Simulation summary

Compound & Space group & Case & Functional & Remark & Isotropic hyperfine parameter a for ¹⁷O [MHz] & Anisotropic ¹⁷O hyperfine coupling constant b (A∥ = a + 2b) [MHz] \\
\hline
MgO & Fm-3m & Hg on Mg's site, charge -1, spin 1/2, about Oh symmetry, nucleus: O with 6 Mg at 2.10 to 2.11 Å, 3.64 Å from the atom with the most spin, mean of 8 alike & r²SCAN on HSE06 geometries & in a test radical the isotropic part was over 25% off the all-electron value & -6.21 & -0.27 \\